Calculated properties

Compound; Space group; System; Method; Remark; Result
CGeSi2; P-4m2; uniaxial strain ε = -3% along [100]; LDA; -; "DOS within ~0.2 eV of EF 0.178 states/eV per atom; average Fermi velocity 7.004 10⁵ m/s"
CoGdSn; Pnma; -; PBE+U; -; largest local magnetic moment (spin contribution) 6.950 Bohr magnetons
Ca4HfO6; R-3c; -; SevenNet-0 (machine-learned potential); -; lowest ω_opt(Γ) (< 0 if imaginary) 85.68 1/cm
Ge3C; P-4m2; -; GFN1-xTB (tight binding); -; incompressibility 98 GPa
HfPtS4; P2/m; biaxial ε∥ = -2.4%, (100) plane; PBE0@PBE; -; computed energy gap 1.76 eV
AsNi; F-43m; -; PBEsol; -; DOS within ~0.2 eV of EF 0.832 states/eV per atom
K3Re2OBr10; I4/mmm; -; LDA; -; magnetization M 0.15 μB/atom
AlGaTe2; -; ultrathin sheet, biaxially strained in plane by +1.6%; PBE+D3(BJ); doubtful; electron affinity (EA) 3.61 eV
Cu4Ga3O8Sc; P-3m1; -; LDA; -; average volume per atom 11.1 Å³ per atom
WMoS2Te2; -; sheet, +3% biaxial strain in its plane; vdW-DF-cx; -; ionization energy 5.14 eV
GaInP2; Pmn21; -; r2SCAN; -; "lowest ω_opt(Γ) (< 0 if imaginary) 66.25 1/cm; average electronic part of the relative permittivity 9.623; long-wavelength refractive index n∞ averaged over polarisation directions 3.102"
ClILiNa; R3m; at a pressure of 2 GPa; PBE; -; average volume per atom 23.5 Å³ per atom